{"compound": "Al1 Ba1 Zn1", "space_group": "Cmcm, no. 63", "method": "r2SCAN+rVV10", "real part of the dielectric constant at a wavelength of 633 nm": -3.3, "dielectric loss factor ε″ at 633 nm wavelength": 13}
{"compound": "As2 Sr1 Zn2", "space_group": "P-3m1, no. 164", "method": "r2SCAN shifted to the HSE06 gap", "index of refraction at 589 nm for light polarized perpendicular to the c-axis": 3.87, "refractive index at 589 nm for light polarized along c": 3.68}
{"compound": "La2MnAgN", "space_group": "P4/mmm", "method": "r²SCAN", "modulus of the manganese nuclear quadrupole coupling e²Qq/h [MHz]": 123, "highest nuclear quadrupole resonance frequency of manganese [MHz]": 36.8, "silver electric field gradient (Vzz) [×10²¹ V/m²]": 1.97, "Ag-site field-gradient asymmetry parameter": 0.00, "nitrogen electric field gradient (Vzz) [×10²¹ V/m²]": -0.23, "N-site field-gradient asymmetry parameter": 0.00}
{"compound": "CrTiO4", "space_group": "P2/c", "method": "r2SCAN+U", "per-atom electron population of the occupied Cr(3d) states": 3.9, "mean energy of the filled chromium 3d states measured from the valence band edge [eV]": -3.42, "per-atom electron population of the occupied Ti(3d) states": 1.9, "mean energy of the filled titanium 3d states measured from the valence band edge [eV]": -4.09, "per-atom electron population of the occupied O(2p) states": 4.9, "mean energy of the filled oxygen 2p states measured from the valence band edge [eV]": -3.49}